First-principles data

* Ti₅Mn₄ (P-3m1, No. 164): r2SCAN meta-GGA Curie transition temperature 1060 K, mean-field transition temperature T_MF 1410 K, Weiss constant θ 1380 K, magnon bandwidth 496 meV
* Eu₂Mg(BO₃)₂ (C2/m, No. 12): r2SCAN+U Curie transition temperature 16 K, mean-field transition temperature T_MF 28 K, Weiss constant θ 28 K, magnon bandwidth 3.6 meV, spin wave stiffness D 3.9 meV Å², A_exch 0.18 pJ/m
* Hf₃Mn₂Cu (P4/mmm, No. 123): r2SCAN meta-GGA Curie transition temperature 993 K, mean-field transition temperature T_MF 1350 K, Weiss constant θ 1350 K, magnon bandwidth 483 meV, spin wave stiffness D 1020 meV Å², A_exch 18 pJ/m
* Sc4TeSe (P21/m): r2SCAN meta-GGA Curie transition temperature 89 K, mean-field transition temperature T_MF 282 K, Weiss constant θ 282 K
* EuSnBr4 (R-3m): r2SCAN+U Curie transition temperature 2.9 K, mean-field transition temperature T_MF 5.9 K, Weiss constant θ 5.9 K, magnon bandwidth 0.65 meV
* CuCo₅Te₈ (F-43m, No. 216): r2SCAN meta-GGA Curie transition temperature 190 K, mean-field transition temperature T_MF 223 K, Weiss constant θ 223 K, magnon bandwidth 68 meV, spin wave stiffness D 713 meV Å², A_exch 1.8 pJ/m
* Y₂FeZn (P4/mmm, No. 123): r2SCAN meta-GGA Curie transition temperature 435 K, mean-field transition temperature T_MF 677 K, Weiss constant θ 677 K